DFT results

| crystal | case | functional | remark | energy of mixing from WTe2 and WS2 as such sheets [meV/atom] |
|---|---|---|---|---|
| W4Te3S5 | sheet | DFT-PBE | doubtful: it includes the strain energy of another functional's geometry | -30.69 |
| W3Te2S4 | sheet | DFT-PBE | doubtful: it includes the strain energy of another functional's geometry | 7.764 |
| W$_2$Te$_3$S | 2D sheet | PET-OMat-S (machine-learned potential) | - | 9.648 |
| W$_4$TeS$_7$ | 2D sheet | DFT-PBEsol | - | -2.231 |
| W$_3$Te$_4$S$_2$ | 2D sheet | DFT-PBEsol | doubtful: the cell and its end members may not have kept one structure | 11.10 |